Simulation summary

The initial uptake of (2,4-dimethylpentadienyl)(ethylcyclopentadienyl)ruthenium after the inhibitor acetylacetone (enol) (100 Pa; a layer with a one-molecule gap in each cell wherever it stays) on clean Ru(0001) compared with amorphous SiO<sub>2</sub> with an OH density of 4.1 nm⁻² (precursor pressure at the surface 10 Pa) was studied in transition-state theory on rev-vdW-DF2//r2SCAN+rVV10 (no better than guessing on published processes) (remark: this method missed its lab check on sticking probabilities; first steps on ideal surfaces, not a film's selectivity; one patch of a glass that a learned potential made; the slab has a lower form; this approach missed its lab check on selectivity; uptake on Ru(0001) may be too high; uptake on SiO2 is rough), where its log10 of the relative uptake rate on Ru(0001) versus SiO<sub>2</sub> at 250 °C equals 6.4 and its log10 of the relative uptake rate on Ru(0001) versus SiO<sub>2</sub> at 350 °C equals 4.4.